DFT results

We ran r²SCAN on delafossite silver aluminium oxide (R-3m) and found that its density is 6.29 g/cm³, its energy above competing phases is -59 meV/atom and its cohesive energy is 5.22 eV/atom.
When La3HfSb5 (P-31m) is calculated with r2SCAN+rVV10, the energy of formation is -0.91 eV/atom.